Simulation summary

The (131) surface of Pd5InAl2 (space group Cmmm) was studied in r2SCAN meta-GGA, where its WF equals 4.34 eV.
Within r2SCAN meta-GGA, a neutral indium monovacancy (V_In) in magnesium indium telluride (MgIn2Te4) (space group I-4, no. 82) (indium chemical potential at its upper limit) is found to have a formation enthalpy of 2.71 eV.
Within r2SCAN meta-GGA, Sc2Au (space group Pnma, no. 62) is found to have a magnetic moment of 0.00 μ_B/atom.
Within r2SCAN+rVV10, Ti8ON3 (space group C2/m, no. 12) is found to have a volume of 12.2 Å³/atom.
Within r2SCAN meta-GGA, a neutral mercury monovacancy (V_Hg) in CuHg2AlS4 (space group I-4, no. 82) (mercury chemical potential at its upper limit) is found to have a formation enthalpy of 1.15 eV.
Within r2SCAN meta-GGA, the (001) facet of NbIr (space group Pmma, no. 51) is found to have a WF of 4.32 eV.
Interstitial H in Ti6N (space group P-31m) was studied in r2SCAN meta-GGA, where its H-induced change in net cell magnetic moment (one atom added) equals 0.00 Bohr magnetons.
CdClF (space group R-3m, no. 166) was studied in r2SCAN+U, scaled to measurement, where its Eem(Mn²⁺) from r²SCAN+U equals 2.12 eV.